[r2SCAN+rVV10] ordered In0.5Ga0.5Se0.5S0.5 [P3m1]: S NQCC (absolute value) = 16.5 MHz, frequency of the uppermost S NQR line = 8.25 MHz
[r²SCAN] Ti2IrPd [P4/mmm]: Pd NQCC (absolute value) = 40.6 MHz, frequency of the uppermost Pd NQR line = 12.2 MHz
[r²SCAN] Ca2Pd5Ga2Al [P4/mbm]: Al NQCC (absolute value) = 0.788 MHz, frequency of the uppermost Al NQR line = 0.236 MHz
[r²SCAN] Ca2Ni15Zn2 [R-3m]: Zn NQCC (absolute value) = 13.0 MHz, frequency of the uppermost Zn NQR line = 3.90 MHz
[r2SCAN+U] Na3Mn2SbO6 [C2/m]: Sb NQCC (absolute value) = 23.2 MHz, frequency of the uppermost Sb NQR line = 6.21 MHz
[r²SCAN] VPd3Cu2 [P4/mmm]: Cu NQCC (absolute value) = 3.27 MHz, frequency of the uppermost Cu NQR line = 1.80 MHz
[r²SCAN] LuOsB2 [Pnma]: B NQCC (absolute value) = 0.434 MHz, frequency of the uppermost B NQR line = 0.244 MHz
[r²SCAN] ScHfZnAl [P4mm]: Hf NQCC (absolute value) = 536 MHz, frequency of the uppermost Hf NQR line = 115 MHz, principal EFG component Vzz at the Zn site = 1.92 ×10²¹ V/m², zinc electric field gradient (EFG) asymmetry parameter = 0.00, Zn NQCC (absolute value) = 5.66 MHz, frequency of the uppermost Zn NQR line = 1.70 MHz